Simulation summary

orthorhombic Br3 Cd1 In1 (Pnma), same cell size and shape as MgInBr₃ by DFT-PBEsol → mean electron effective mass 0.57 m_e
monoclinic Mo1 Se4 Te4 W3 (Cm), under uniaxial strain of +2% in the [100] direction by r2SCAN+D3(BJ) (remark: doubtful) → mean electron effective mass 0.53 m_e
trigonal Ca1 O6 Zn5 (P3m1) by BLYP → mean electron effective mass 0.22 m_e
orthorhombic Pb4 S1 Se3 (Cmmm) by DFT-r2SCAN (remark: doubtful) → mean electron effective mass 0.16 m_e